formula  space group  system  method  remark  result
tetragonal ordered Mg0.5Zn0.5Te  P-4m2  (100) in-plane biaxial strain of +1%  PET-OMat-S (machine-learned potential)  -  E(ε) − E(0) 1.467 meV/atom; average in-plane stress (σ_xx + σ_yy)/2 (tensile > 0) 0.712 GPa
tetragonal LiAgAl2Se4  I-4  -  PBEsol  -  bulk elastic modulus 49 GPa
LaZnSn2  P4/nmm  -  SevenNet-0 (machine-learned potential)  -  bulk elastic modulus 49 GPa
cubic SrHg3F8  Pm-3m  -  PBEsol  -  ⟨ε_∞⟩ 3.328; orientationally averaged refractive index in the long-wavelength limit 1.824; linear birefringence (e-ray index minus o-ray index) 0.000
trigonal Li6PN  P-3m1  2/2 SL  r2SCAN  -  volume per atom 12 Å³/atom
tetragonal Si3CGe2  I-4m2  uniaxially strained by -1.2% along [110]  r2SCAN  -  lowest ω_opt(Γ) (< 0 if imaginary) 99.59 1/cm
B2 VRu  Pm-3m  -  PET-OMAD-S (machine-learned potential)  -  E_f -0.2 eV atom⁻¹
monoclinic Mg2Ge2As3P  C2  -  r2SCAN  -  electron effective mass m* 0.13 m0
orthorhombic CsMgAuTe2  Cmme  -  PBEsol  -  Voigt–Reuss–Hill shear modulus 7.53 GPa; E_VRH 19.78 GPa; Poisson's ratio from the Hill-averaged bulk and shear moduli 0.313; polycrystalline longitudinal sound velocity 2.170 km/s; isotropic aggregate V_S 1.131 km/s
tetragonal LaFeSi3  I4mm  -  HSE06  -  volume per atom 17 Å³/atom
tetragonal Na2CuAsS4  I-42m  -  r2SCAN+SOC  doubtful: it includes the strain energy of another functional's geometry  E_f -0.6 eV atom⁻¹
trigonal Sn2GeSTe2  P3m1  -  TASK  -  theoretical smallest direct gap 0.948 eV